Calculated properties

hexagonal LiMgPt4 (space group #174), neutral magnesium antisite on the lithium site, pure-element reservoirs, 36-atom supercell by PBEsol → ΔEf -0.34 eV
In4Sb3As (space group P-43m), neutral In-on-As antisite, 32-atom cell, from the pure elements by PBEsol (remark: doubtful) → ΔEf 1.23 eV